First-principles data

Formula  Symmetry  Case  Functional  Remark  Result
Mg2YAg  F-43m  (110) surface, 9.9 Å film  HSEsol+SOC  -  density of states within about 0.2 eV of the Fermi energy 0.544 states/eV per atom
InPd3Sn  C2/m, monoclinic  -  r2SCAN  -  density of states within about 0.2 eV of the Fermi energy 0.298 states/eV per atom
Ag6Au5Cu  Immm, orthorhombic  (001) face, 18.1 Å film  rev-vdW-DF2  -  density of states within about 0.2 eV of the Fermi energy 0.283 states/eV per atom
B19′ PdTi  -  -  PBEsol  -  density of states within about 0.2 eV of the Fermi energy 1.077 states/eV per atom; mean Fermi velocity ⟨vF⟩ 2.956 10⁵ m/s
Pd3Ta  Pmmn, orthorhombic  (100) face, 6.8 Å film  PBEsol  -  density of states within about 0.2 eV of the Fermi energy 0.467 states/eV per atom
AuCu2Zn  I-4m2, tetragonal  (100) face, 7.5 Å film  PBEsol  -  density of states within about 0.2 eV of the Fermi energy 0.297 states/eV per atom
AuCoIn  P3m1, trigonal  (11-20) face, 4.4 Å film  vdW-DF-cx  -  density of states within about 0.2 eV of the Fermi energy 0.978 states/eV per atom; spin polarization P close to the Fermi level -66.45 %; largest on-site spin moment 1.630 μB
GeRhZr4  I422, tetragonal  (100) face, 6.5 Å film  HSE06  -  density of states within about 0.2 eV of the Fermi energy 0.871 states/eV per atom
BaCa2Mg  P4/mmm, tetragonal  (110) face, 11.1 Å film  PBEsol  -  density of states within about 0.2 eV of the Fermi energy 1.431 states/eV per atom
BaPdZn2  R3m, rhombohedral  (11-20) face, 6.6 Å film  r2SCAN  -  density of states within about 0.2 eV of the Fermi energy 0.539 states/eV per atom
InSbSn  P6_3mc, hexagonal  (11-20) face, 8.5 Å film  HSE06  -  density of states within about 0.2 eV of the Fermi energy 0.268 states/eV per atom
InLa3Ru  P6_3/mmc, hexagonal  -  HSEsol  -  density of states within about 0.2 eV of the Fermi energy 0.405 states/eV per atom
Au3Pt2  R-3m, rhombohedral  (10-11) face, 4.9 Å film  PBEsol  -  density of states within about 0.2 eV of the Fermi energy 0.888 states/eV per atom
Al3Co2Zn  P4/mmm, tetragonal  (110) face, 4.0 Å film  r2SCAN  doubtful  density of states within about 0.2 eV of the Fermi energy 0.358 states/eV per atom; spin polarization P close to the Fermi level -25.18 %
SbY2  P4/nmm, tetragonal  -  GAM  -  density of states within about 0.2 eV of the Fermi energy 0.782 states/eV per atom
CN2NbTi2  I4mm, tetragonal  (100) face, 7.6 Å film  HSE06  -  density of states within about 0.2 eV of the Fermi energy 0.268 states/eV per atom
Ag3Au8  -  slab cut parallel to the (100) plane, about 13 Å thick ({510} on the underlying cubic axes), with Hg for the outermost Au  PBEsol  -  density of states within about 0.2 eV of the Fermi energy 0.268 states/eV per atom
Ni2PdTi2  P4/mbm, tetragonal  (100) face, 6.7 Å film  r2SCAN  -  density of states within about 0.2 eV of the Fermi energy 0.907 states/eV per atom
LaMgSn  P4/nmm, tetragonal  (100) face, 4.6 Å film  r2SCAN+SOC  -  density of states within about 0.2 eV of the Fermi energy 0.930 states/eV per atom
VAgAl2  P4/mmm  -  vdW-DF-C09  -  density of states within about 0.2 eV of the Fermi energy 0.406 states/eV per atom; mean Fermi velocity ⟨vF⟩ 4.219 10⁵ m/s
Rh2Ta  -  slab cut parallel to the (001) plane, about 12 Å thick, with Co for the outermost Rh  HSE06  -  density of states within about 0.2 eV of the Fermi energy 0.396 states/eV per atom
CMo2Si  P-6m2, hexagonal  (11-20) face, 7.4 Å film  HISS  -  density of states within about 0.2 eV of the Fermi energy 0.386 states/eV per atom
Co2LaY  Amm2, orthorhombic  (010) face, 8.0 Å film  WC  -  density of states within about 0.2 eV of the Fermi energy 1.000 states/eV per atom
Au4Ti  I4/m, tetragonal  (100) face, 12.9 Å film  r2SCAN  -  density of states within about 0.2 eV of the Fermi energy 0.511 states/eV per atom